Pd1 S1 Sn1 (P2$_{1}$3, No. 198) by r2SCAN+rVV10 => E$_{f}$ -0.6 eV atom⁻¹
Zr3Ag (Pm-3m) by r2SCAN+rVV10 => E$_{f}$ 0.1 eV atom⁻¹